DFT results

- amorphous InGaZnO4 cooled from the melt at 3 K/ps, O atom (bonded to 1 In, 1 Ga and 1 Zn at 1.85 to 2.19 Å), quenched, defect-free, sample ID 8: r2SCAN with semicore states (remark: such values missed their lab check; a learned potential made the glass) ¹⁷O quadrupolar coupling constant C_Q 5.49 MHz
- α-quartz SiO2(0001) with 9.7 geminal silanols per nm², then modified (OH replaced by F: 6.3 per nm²), recoil ejection of SiF2 from the surface, 1.44 nm² cell, 0 K, one simulation of a 17.77 eV kick along the outward normal to the whole SiF2 unit, which is anchored by 2 Si-O bonds and whose Si sits 1.28 Å below the top atom: r2SCAN molecular dynamics (remark: may be off, as the trajectory didn't conserve energy well) mag. moment on the SiF2 (atomic spheres, 7.51 fs) 0.00 Bohr magnetons, mag. moment on the SiF2 (atomic spheres, 16.49 fs) 0.00 Bohr magnetons, mag. moment on the SiF2 (atomic spheres, 26.23 fs) 0.00 Bohr magnetons, mag. moment on the SiF2 (atomic spheres, 42.73 fs) 0.00 Bohr magnetons, mag. moment on the SiF2 (atomic spheres, 84.73 fs) 0.00 Bohr magnetons, mag. moment on the SiF2 (atomic spheres, 200.23 fs) 0.00 Bohr magnetons